compound	space group	system	theory	remark	surface formation energy [J/m^2]
Ca-Mg-Pt-Al compound CaMgPt<sub>2</sub>Al	I-4m2, No. 119	(100) face, film 12.3 angstroms in thickness	r2SCAN+D3(BJ)	doubtful: it includes the strain energy of another functional's geometry	1.4